DFT results

r2SCAN ΔSCF on r2SCAN+rVV10 geometries run on (-111)-oriented monoclinic ZrO2 after surface hydroxylation (4.5 × 10¹⁴ OH/cm² in bridging sites), surface Zr atom (bonded to 6 O; 1.4 Å below the adsorbate-free surface's top heavy atom) beside intact adsorbed NH3, adsorbed at an areal density of 0.75/nm² (remark: its lab check passed, but had no case like this; its calibration, in a metal, may not carry over; a bond of the surface opens; less sure for a transition metal in a compound) finished: core-level Zr 3d5/2 binding energy (from the vacuum level of the adsorbate-free surface, calibrated to one measured line) = 186.46 eV